DFT results

CoNiSi2 (space group P21), +2.4% biaxial strain in the (010) plane by PET-OMat-S (machine-learned potential) → energy relative to the unstrained cell 11.24 meV/atom, mean in-plane stress, positive in tension 6.675 GPa
orthorhombic Sc4SiPS2 (space group Cccm) by DFT (r2SCAN) → density of states within about 0.4 eV of the Fermi level 0.238 states/eV per atom
orthorhombic Ru2Ir3Cr (space group Amm2), uniaxially strained by -1.5% along [010] by DFT (r2SCAN) → volume 13.4 Å³ per atom
hexagonal ZnAuRh2Ba4 (space group P-6m2) by vdW-DF3-opt1 → density of states within about 0.2 eV of the Fermi level 0.838 states/eV per atom
orthorhombic Sn4AuK3 (space group Pmmn) by hybrid DFT (HSE06) → theoretical smallest direct gap 1.072 eV
Ta2Mn3Al (space group Cmmm), +1.2% biaxial strain in the (001) plane by DFT (PBEsol) → volume 13.6 Å³ per atom
triclinic C9Fe3O9Te2 (space group P-1), at p = 1 GPa by rVV10 (remark: doubtful) → hole mass (harmonic mean over directions) 5.013 m_e
tetragonal WUN4 (space group P4/mmm), (001) in-plane biaxial strain of +0.5% by DFT (r2SCAN) (remark: without LO-TO splitting) → highest zone-center phonon 747 cm⁻¹